DFT results

DFT-PBEsol gives cubic CeLi2In [Fm-3m] an E_form of -0.16 eV atom⁻¹.

PBEsol+DMFT predicts that tetragonal CrO [P4_2/mmc] ((001) plane strained biaxially by -2.4%, remaining dimensions unchanged) has a computed band gap of 0.72 eV.